Mg₃ZnO₄ [Pmmm] / DD-RSH-CAM / calculated band gap: 6.70 eV
Ga₄Te₃Se [P3m1], at 6 gigapascals / rVV10 (remark: without LO-TO splitting) / ω_max(Γ): 302 cm-1